## V₂FeAg₃O₈ [C2/c]
HSE06 results
maximum absolute local magnetic moment on Fe (atomic-sphere integration): 4.05 μB

## MoZr₂B₆ [P6/mmm]
r2SCAN results
atomic volume: 9.7 Å^3/atom

## K2PtAs2 [Cmcm]
r²SCAN+rVV10 results
m_e*[100]: 0.26 m0
electron mass parallel to the c-axis: 2.5 m0
electron mass parallel to the b-axis: 7.5 m0

## ScTl₃F₆ [Fm-3m]
r2SCAN results
electron occupation of the 6s subshell per thallium atom: 1.8
band center ε_6s − E_VBM of occupied Tl states: -3.23 eV
electron occupation of the 6p subshell per thallium atom: 0.4
band center ε_6p − E_VBM of occupied Tl states: -3.82 eV
electron occupation of the 3d subshell per scandium atom: 1.1
band center ε_3d − E_VBM of occupied Sc states: -3.98 eV

## Ni₃Nb₂Si [P6₃/mmc]
r2SCAN results
lightness (L*): 80
color coordinate a*: 2
CIELAB b*: 0.00
chroma (C*_ab): 2

## PdNi₅Br₁₂ [C2/m]
r²SCAN+U+rVV10 results
magnetic moment per atom: 0.00 μB/atom

## IrZnBaO₅ [C2/c]
r2SCAN results
magnetic moment per atom: 0.00 μB/atom

## Al₃Tb₂Ge₄ [Cmce]
r2SCAN results
resistivity–mean free path product along the worst axis: 71.7 ×10⁻¹⁶ Ω m²

## SnZr₃ [Cmcm]
r2SCAN results
optical dielectric constant (real part, 633 nm): 1.7
ε_2 at 633 nm: 21

## GaInFeO₄ [Imma]
r²SCAN+U shifted to the HSE06 gap results
theoretical excess of the optical onset over the energy gap: 1.82 eV
direct optical absorption onset E_onset at 10 μm⁻¹: 4.12 eV
α_dir(589 nm): 0.48 per μm
photovoltaic efficiency limit of a 0.5 μm film from direct optical transitions: 8.8 %

## CrMgN₂ [Pna2₁]
r2SCAN results
ΔE_f: -0.82 eV/atom

## Cd₆Ba₁₁Sb₁₂ [C2/m]
r²SCAN+rVV10 results
electron occupation of the 5p subshell per antimony atom: 4.7
band center ε_5p − E_VBM of occupied Sb states: -1.67 eV

## C₁₄H₁₄F₂N₂NiO₁₀S₂ [P-1]
r²SCAN+rVV10 results
average Bader volume per N atom: 13.0 Å3
average Bader volume per H atom: 3.6 Å3
average Bader volume per Ni atom: 8.9 Å3
average Bader volume per C atom: 9.7 Å3
average Bader volume per O atom: 16.4 Å3
average Bader volume per S atom: 5.7 Å3

## Au₄AgBa₅ [P4/mmm]
r2SCAN results
interband ε_2 at 0.5 eV: 4.3
interband ε_2 at 0.75 eV: 1.8
interband ε_2 at 1 eV: 3.5
interband ε_2 at 1.25 eV: 5.1
interband ε_2 at 1.5 eV: 6.5
interband ε_2 at 2 eV: 5.9

## CsZnF4 [C2/c]
r2SCAN results
theoretical minimum direct energy gap: 0.70 eV

## Y2CuTiS5 [Cmc21]
r²SCAN shifted to the HSE06 gap results
refractive index n_a at 589 nm: 3.46
n (E ∥ b, λ = 589 nm): 3.55
refractive index n_c at 589 nm: 3.39